DFT results

Calculations on Ni6CuAl5 in Immm, orthorhombic with r2SCAN (remark: doubtful: it includes the strain energy of another functional's geometry) yield a ΔHf of -0.59 eV atom⁻¹.
With rev-vdW-DF2, we obtain for SrMgPtGa2 in Imm2, orthorhombic (remark: doubtful: it includes the strain energy of another functional's geometry) a ΔHf of -0.62 eV atom⁻¹.
With HSE06, we obtain for Au3CuIn2Sn6 in P-3m1 (remark: doubtful: it includes the strain energy of another functional's geometry) a ΔHf of -0.02 eV atom⁻¹.
With PET-OMat-S (machine-learned potential), we obtain for CaIr4Si2 in P4_2/mnm, tetragonal a ΔHf of -0.65 eV atom⁻¹.
With r2SCAN+SOC, we obtain for TaNbC2 in R3m a ΔHf of -0.72 eV atom⁻¹.
With mBEEF, we obtain for KLi2SbSe4 in I-42m, tetragonal (remark: doubtful: it includes the strain energy of another functional's geometry) a ΔHf of -0.94 eV atom⁻¹.
Calculations on Ir4AgRh2 in Amm2 with PBEsol yield a ΔHf of 0.18 eV atom⁻¹.
With mBEEF, we obtain for Ta3NbZn4 in I4mm, tetragonal a ΔHf of 0.17 eV atom⁻¹.
Calculations on MgZn3SeTe3 in Cm with PBEsol yield a ΔHf of -0.55 eV atom⁻¹.
With r2SCAN, we obtain for La2Cu2Ga in P4/mbm, tetragonal a ΔHf of -0.32 eV atom⁻¹.
Calculations on RhSbS in P213 with r2SCAN yield a ΔHf of -0.69 eV atom⁻¹.
Calculations on Au2HgGeS4 in Pmn2_1, orthorhombic with PET-OMAD-S (machine-learned potential) yield a ΔHf of -0.12 eV atom⁻¹.
With r2SCAN, we obtain for NaLiBa2Nb4O12 in I4/mmm, tetragonal a ΔHf of -2.96 eV atom⁻¹.
Calculations on SrReO3 in C2/m, monoclinic with MACE-MPA-0 (machine-learned potential) yield a ΔHf of -2.30 eV atom⁻¹.
With PET-OMat-S (machine-learned potential), we obtain for CaRhSb2 in R3m a ΔHf of -0.62 eV atom⁻¹.
With LDA, we obtain for Zr2Ge in P-62m (remark: doubtful: it includes the strain energy of another functional's geometry) a ΔHf of -0.75 eV atom⁻¹.